Calculated properties

Compound & Case & Theory & Remark & Result \\
\hline
amorphous HfO2 with 6.7 OH per nm² & HfCl4 adsorbed on a full inhibitor layer of dichlorodimethylsilane (bound by SiMe2Cl2 + H* → SiC2H6Cl* + HCl; 3.3 per nm²), 1.19 nm² cell & rev-vdW-DF2//r2SCAN+rVV10 & not checked against measurements; one patch of a glass that a learned potential made & molecular adsorption energy (negative if bound) -0.56 eV \\
bare Cu(111) & full inhibitor layer of dichlorodimethylsilane (bound by SiMe2Cl2 → SiC2H6Cl* + Cl*), 1.48 nm² cell, 2.0 molecules per nm² & optB88-vdW//r2SCAN+rVV10 & r2SCAN+rVV10 missed its lab check on layers' densities and losses; this layer may not form & mean reaction energy per molecule -0.91 eV \\